DFT results

According to RPBE//r2SCAN+rVV10, the reaction 1/2 Cl2(g) → Cl(surface) on clean Rh(100) surface after uptake of 0.9 Cl atoms/nm² (1.15 nm² cell) (remark: r2SCAN+rVV10 missed its lab check) has an avg. reaction energy, zero to current coverage of -1.84 eV. At the RPBE//r2SCAN+rVV10 level, the reaction HCl(g) → Cl(surface) + 1/2 H2(g) on clean Si0.5Ge0.5(100)-p(2×2) with asymmetric dimers after uptake of 3.3 Cl/nm² (1.23 nm² cell) (remark: r2SCAN+rVV10 missed its lab check on metals; one random arrangement of the alloy) shows an avg. reaction energy, zero to current coverage of -1.26 eV. According to HSE06//r2SCAN+rVV10, the reaction O(surface) + Br2(g) → 2 Br(surface) + 1/2 O2(g) on clean rutile SnO2(110) surface after O → 2 Br exchange at 0.8 O sites per nm² (1.29 nm² cell) (remark: not checked against measurements; sensitive to the slab's thickness) has an avg. reaction energy, zero to current coverage of -0.66 eV. According to RPBE//r2SCAN+rVV10, the reaction Cl(g) → Cl(surface) on clean Au(111) surface after uptake of 6.9 Cl atoms/nm² (0.87 nm² cell) (remark: r2SCAN+rVV10 missed its lab check; a rebuilt layer, which a real surface needn't reach) has an avg. reaction energy, zero to current coverage of -1.83 eV.